Calculated properties

| Crystal | Space group | Functional | Remark | Result |
|---|---|---|---|---|
| A15 V3Al | - | RPBE//rev-vdW-DF2 | not checked against measurements; has imaginary modes | harmonic free energy of formation at 200 °C -0.146 eV/atom; harmonic free energy of formation at 300 °C -0.148 eV/atom; harmonic free energy of formation at 400 °C -0.150 eV/atom |
| MoBr2 | Cmce | optB88-vdW//rev-vdW-DF2 | not checked against measurements | harmonic free energy of formation at 200 °C (from solid Mo and Br2 gas at 1 bar) -0.646 eV/atom; harmonic free energy of formation at 300 °C (from solid Mo and Br2 gas at 1 bar) -0.591 eV/atom; harmonic free energy of formation at 400 °C (from solid Mo and Br2 gas at 1 bar) -0.537 eV/atom |
| MnP-type PdSi | Pnma, #62 | r²SCAN+rVV10//rev-vdW-DF2 | not checked against measurements; counts from a falsely ferromagnetic state of an element | harmonic free energy of formation at 200 °C -0.527 eV/atom; harmonic free energy of formation at 300 °C -0.529 eV/atom; harmonic free energy of formation at 400 °C -0.531 eV/atom |
| HfCl4 | P2/c | r²SCAN+rVV10//rev-vdW-DF2 | not checked against measurements; has imaginary modes | harmonic free energy of formation at 200 °C (from solid Hf and Cl2 gas at 1 bar) -1.855 eV/atom; harmonic free energy of formation at 300 °C (from solid Hf and Cl2 gas at 1 bar) -1.795 eV/atom; harmonic free energy of formation at 400 °C (from solid Hf and Cl2 gas at 1 bar) -1.735 eV/atom |
| ZrBr | R-3m, #166 | rev-vdW-DF2 | not checked against measurements; its phonons are doubtful | harmonic free energy of formation at 200 °C (from solid Zr and Br2 gas at 1 bar) -0.962 eV/atom; harmonic free energy of formation at 300 °C (from solid Zr and Br2 gas at 1 bar) -0.918 eV/atom; harmonic free energy of formation at 400 °C (from solid Zr and Br2 gas at 1 bar) -0.873 eV/atom |
| Th2S3-type Ti2O3 | - | rev-vdW-DF2 | not checked against measurements | harmonic free energy of formation at 200 °C (from solid Ti and O2 gas at 1 bar) -2.783 eV/atom; harmonic free energy of formation at 300 °C (from solid Ti and O2 gas at 1 bar) -2.722 eV/atom; harmonic free energy of formation at 400 °C (from solid Ti and O2 gas at 1 bar) -2.661 eV/atom |
| Pt2Al3 | P-3m1, #164 | RPBE//rev-vdW-DF2 | not checked against measurements | harmonic free energy of formation at 200 °C -0.961 eV/atom; harmonic free energy of formation at 300 °C -0.958 eV/atom; harmonic free energy of formation at 400 °C -0.954 eV/atom |
| rock-salt VN | Fm-3m | rev-vdW-DF2 | not checked against measurements; has imaginary modes | harmonic free energy of formation at 200 °C (from solid V and N2 gas at 1 bar) -0.974 eV/atom; harmonic free energy of formation at 300 °C (from solid V and N2 gas at 1 bar) -0.938 eV/atom; harmonic free energy of formation at 400 °C (from solid V and N2 gas at 1 bar) -0.903 eV/atom |